First-principles data

Zr2PtNiSi4 (Cmc21), +2.25% biaxial strain in the (001) plane
functional: PBEsol
density of states N(E) averaged over approximately E$_{F}$ ± 0.4 eV: 0.505 states/eV per atom
elastic strain energy: 11.19 meV per atom
average of the two in-plane principal stresses (tension taken as positive): 4.931 GPa